First-principles data

Crystal  Space group  Theory  Lattice thermal conductivity along a at 300 K by the Boltzmann equation in r2SCAN [W/(m K)]  Lattice thermal conductivity along b at 300 K by the Boltzmann equation in r2SCAN [W/(m K)]  Lattice thermal conductivity along c at 300 K by the Boltzmann equation in r2SCAN [W/(m K)]  Free path beyond which half of the heat is carried at 300 K by the Boltzmann equation in r2SCAN [nm]  Mean lattice thermal conductivity with one isotope of each element at 300 K by the Boltzmann equation in r2SCAN [W/(m K)]  Share of the heat-carrying phonons' scattering that is by four-phonon collisions at 300 K by the Boltzmann equation in r2SCAN [%]
hexagonal LaHBr$_2$  No. 194  r2SCAN+rVV10  8.90  8.90  1.22  39.8  6.45  10.8
pyrite-type ruthenium ditelluride  -  DFT-r2SCAN  16.97  16.97  16.97  58.7  19.30  5.0